Within r²SCAN+SOC, ordered ZnTe0.8Se0.2 in P3m1 (remark: The undoped crystal's own electrons and holes change the coefficient by 10 μV/K or more up to 10¹⁸ per cm³ at 900 K, and the second set's often at heavier doping and lower temperature too. Those values hang on the gap, and on giving electrons and holes the same relaxation time. r2SCAN usually makes a gap too narrow. HSE06 gives these bands a gap of 1.22 eV) is found to have an intrinsic electrical conductivity in the c direction divided by the relaxation time at 600 K of 0.00016 ×10¹⁸ per Ω m s and an intrinsic electrical conductivity in the c direction divided by the relaxation time at 900 K of 0.0025 ×10¹⁸ per Ω m s.